1. ZrAgZn$_{2}$ (space group Fm-3m), (110) surface, slab thickness = 11.3 Å: r2SCAN γ$_{surf}$ 1.4 J m-2
2. CaMgSc$_{4}$O$_{8}$ (space group R3m), substitutional Ti on the Sc site (4-fold site), 1 of 16 replaced: r2SCAN+rVV10 net spin magnetic moment per cell 1 μB, highest spin magnetic moment among all atomic sites 0.641 μB
3. Ba2Ag (space group I4/mmm), (110) surface, 11.5 Å film: HSE06 work function Φ 2.3 eV
4. BaIrCu (space group C2/m), (100) surface, 15.9 Å film: HSE06 theoretical band gap E$_{g}$ 0.0 eV
5. LaAuN (space group P4/nmm), (100) surface, 3.6 Å film: HSE06 work function Φ 2.1 eV
6. Al$_{2}$GeSe (space group I-42d), (110) surface, slab thickness = 4.1 Å: r2SCAN+rVV10 theoretical lowest direct bandgap 1.746 eV
7. V$_{2}$Fe$_{3}$Pt$_{3}$ (space group C222): SCAN+rVV10 (remark: doubtful: it includes the strain energy of another functional's geometry) formation energy -0.6 eV atom⁻¹
8. TaMo$_{2}$C (space group P6$_{3}$/mmc), (11-20) surface, slab thickness = 7.5 Å: PBEsol work function Φ 4.0 eV
9. Zr$_{2}$TiSn (space group P4/mmm): rMS-RPBEl density of states within about 0.4 eV of the Fermi energy 1.260 states/eV per atom
10. InAlCl6 (space group C2), sheet, 2 layers: HSE06+D3 average nearest-neighbor distance 2.355 Å, vertical distance between the top and bottom atoms 8.858 Å, average interlayer distance d 6.110 Å
11. YAlGeO$_{5}$ (space group Pbam), substitutional Si on the Ge site, 1 of 4 replaced: AM05 (remark: doubtful: it includes the strain energy of another functional's geometry) substitution energy E$_{sub}$ -2.9 eV
12. HfTi$_{4}$MoN$_{6}$ (space group C2/m), (100) surface, slab thickness = 9.1 Å: r2SCAN γ$_{surf}$ 2.6 J m-2
13. SnB$_{2}$O$_{3}$F$_{2}$ (space group P31m), two-dimensional (2D) nanosheet, 1-layer-thick film: HSE06 (remark: doubtful) E$_{vac}$ − E$_{VBM}$ 11.5 eV
14. Ni$_{2}$AuIn$_{2}$ (space group P4/mbm), (100) surface, slab thickness = 3.4 Å: PBEsol density of states within about 0.2 eV of the Fermi energy 0.818 states/eV per atom
15. Sr2Rh4GeSb3 (space group P-4m2), neutral Rh vacancy (site 1 of 3), 30-atom cell: HSE06 density of states within about 0.4 eV of the Fermi energy 0.459 states/eV per atom
16. 2H-SnS2 (space group P-3m1), sheet, 3 layers: r2SCAN+rVV10 cleavage energy 0.3 J m-2